Y2Au3Si (R-3m) by DFT-r2SCAN -> mass per unit volume 11.10 g/cm^3, average nearest-neighbour interatomic distance 2.842 angstrom, lattice parameter along the a axis 5.636 angstrom, c lattice constant 13.00 angstrom, Au-site bond length averaged over the 12 nearest neighbours 3.003 angstrom
YAuCuIn (Imm2) by r2SCAN+D3(BJ)-ATM+SOC -> electronic DOS in a window of about ±0.4 eV centered on the Fermi energy 0.349 states/eV per atom
CsNaAsH (P3m1) by DFT-PBEsol -> lowest ω_opt(Γ) (< 0 if imaginary) 63.05 cm⁻¹
Hf2TiRu3Fe3Ge3 (Imm2) by DFT-r2SCAN -> harmonic mean of the directional hole effective masses 0.203 m_e, maximum zone-centre vibrational frequency of the computational cell 293.4 cm⁻¹, ΔH_mix relative to TiRuFeGe (F-43m) and HfRuFeGe (F-43m) 6.208 meV per atom
Hf2V2CN2 (Imm2) by SG4 -> formation enthalpy -1.07 eV/atom
BaCaSbF (P4/nmm) by DFT-HSE06 -> calculated electronic band gap 1.74 eV
B19 MoIr (Pmma), ε_biax = +1% in the (001) plane by vdW-DF2 (remark: without LO-TO splitting) -> maximum zone-center phonon frequency (no LO-TO splitting) 193 cm⁻¹
YScN2 (Pmmn), ε_biax = +0.75% in the (001) plane by DFT-r2SCAN (remark: without LO-TO splitting) -> maximum zone-center phonon frequency (no LO-TO splitting) 585 cm⁻¹
ScNi2Al (P63/mmc) by MS-B86bl -> calculated electronic band gap 0.00 eV
SrNi2Sb2 (P-3m1) by HSE12s -> calculated electronic band gap 0.00 eV
Ba2SrIn2AsP3 (Cm) by r2SCAN50+SOC -> calculated electronic band gap 2.99 eV
BaYPd2Al4 (Amm2) by DFT-HSE06 -> bulk modulus B 65 GPa
orthorhombic ZnSiN2, ε_biax = -0.5% in the (001) plane by r2SCAN+D3(BJ) -> calculated electronic band gap 4.04 eV
ScIrCoIn (I-4m2) by HSE12s -> volume 15.6 Å³/atom
GaPSSe3 (P1) by PBE0 -> calculated electronic band gap 3.33 eV
CoCu2Al3 (C2/m) by DFT-r2SCAN -> formation enthalpy -0.32 eV/atom
ordered MnGe0.5Si0.5As2 (I-4) by DFT-PBEsol (remark: not the ground state) -> electronic DOS in a window of about ±0.4 eV centered on the Fermi energy 0.569 states/eV per atom, spin polarization ratio near the Fermi energy -17.99 %, maximum spin magnetic moment on a single atom 3.660 Bohr magnetons
HfIrCu (Cmcm), +1.6% biaxial strain in (010), no Poisson relaxation by vdW-DF3-opt1 -> electronic DOS in a window of about ±0.2 eV centered on the Fermi energy 0.572 states/eV per atom, elastic strain energy 9.427 meV per atom, mean in-plane stress (negative in compression) 6.685 GPa
YLu3Zr2P6 (Amm2) by rev-vdW-DF2 (remark: doubtful: it includes the strain energy of another functional's geometry) -> ΔH_mix relative to Y2ZrP3 (I4/mmm) and Lu2ZrP3 (I4/mmm) 3.382 meV per atom
Ru5Rh (P-62m) by r2SCAN+SOC -> calculated electronic band gap 0.00 eV
CrCo2In (Fm-3m), on the lattice of TiCo2In by DFT-r2SCAN -> lowest ω_opt(Γ) (< 0 if imaginary) 142.5 cm⁻¹
spinel CdIn2O4 (Fd-3m), ε_biax = -1.2% in the (111) plane by DFT-r2SCAN (remark: without LO-TO splitting) -> maximum zone-center phonon frequency (no LO-TO splitting) 613 cm⁻¹
K2SnH6 (Fm-3m) by DFT (LDA) -> lowest ω_opt(Γ) (< 0 if imaginary) 128.8 cm⁻¹
C4F12P2 (P-1), at 0.5 GPa by rVV10 -> volume 12.8 Å³/atom